First-principles data

r²SCAN on r²SCAN+rVV10 geometries predicts that a surface Ru atom (bonded to 9 Ru, and to N of the adsorbate; level with the adsorbate-free surface's top heavy atom; one of 2 alike) beside intact adsorbed N2H4 on bare (0001)-oriented ruthenium surface (coverage = 0.99/nm2) has a ground-state QTAIM charge of Ru of 0.09 e and a Bader charge of Ru with the core hole (hole charge included) of -0.20 e.

r²SCAN on r²SCAN+rVV10 geometries predicts that a surface Ru atom (bonded to H, 6 Al and 4 Ru, and to S of the adsorbate; 0.1 Å above the adsorbate-free surface's top heavy atom; one of 2 alike) beside reacted H2S (split into S (on Al and Ru) and 2 × H (on Ru)) on bare RuAl (110) substrate (coverage = 1.00/nm2) (remark: other products may be lower) has a ground-state QTAIM charge of Ru of -1.21 e and a Bader charge of Ru with the core hole (hole charge included) of -1.18 e.